First-principles data

| Formula | Case | Functional | Remark | Result |
|---|---|---|---|---|
| Ga vacancy near the interface of SiO$_{2}$ on the polar faces of GaN | 3.9 Å into the GaN from interface 2, the N face, (000-1), of GaN against SiO2, at a site bonded to 4 N | HISS | one site in one model; not converged with the cell's size; an unsure charge correction; the same calculation in HSE06 missed its lab check | transition level above valence band of GaN (-2/-3) 2.42 eV |
| interstitial O atom near the interface of Al$_{2}$SiO$_{5}$ with GaN(0001) | 3.1 Å into the amorphous Al2SiO5 from interface 2, the N face, (000-1), of GaN against Al2SiO5, bonded to 1 Al + 1 O at charge +1, bonded to 1 Al + 1 Si at charge -2 | HSE06 | one site in one model; a metastable level; includes a wider rearrangement of the stack; the defect moves or rebonds away from this site; this method missed its lab check | transition level above valence band of GaN (-1/-2) 1.69 eV; transition level below conduction band of GaN (-1/-2) 1.52 eV; transition level above valence band of amorphous Al2SiO5 (-1/-2) 2.59 eV; transition level below conduction band of amorphous Al2SiO5 (-1/-2) 3.13 eV |